Calculated properties

At the r²SCAN+rVV10 level, the etch step ClF3(g) → ClF2 (near the surface, with no covalent bond to it) + F (on its neighbour N), with none of the surface's bonds parted, where the ClF2 is held as an anion (the first reaction of ClF3 near the Si-N back bond of (*N)SiF3; once the site has reacted with 2 HF; the site also has a dative bond to *NH2) on β-phase Si3N4(0001) with mixed surface termination, 6.0 NH2 plus 6.0 NH per nm² (1.50 nm^2 surface supercell) shows a Bader charge of the reacting N atom at the transition state of -1.97 e, a Bader charge of the reacting Cl atom at the transition state of 0.85 e and a Bader charge of the reacting F atom at the transition state of -0.38 e.